Simulation summary

DFT (r2SCAN) predicts that Bi3InTa4O16 in P2 has a ρ_calc of 8.84 g/cm3, an energy relative to competing phases of 54 meV atom⁻¹ and a crystal binding energy relative to isolated atoms of 6.03 eV per atom.